Compound & Symmetry & Theory & per-atom electron population of the occupied Ag(4d) states & Occupied Ag 4d band centre relative to the VBM [eV] & per-atom electron population of the occupied V(3d) states & Occupied V 3d band centre relative to the VBM [eV] & per-atom electron population of the occupied F(2p) states & Occupied F 2p band centre relative to the VBM [eV] \\
\hline
AgVF$_{6}$ & R$\bar{3}$m & r2SCAN & 9.9 & -0.23 & 2.6 & -5.20 & 5.5 & -3.53 \\